Computed values

| formula | symmetry | system | theory | E_surf [J/m²] |
|---|---|---|---|---|
| cubic Ta3Ru(110) surface | Fm-3m, no. 225 | 6.8 Å thick film | PBEsol | 2.91 |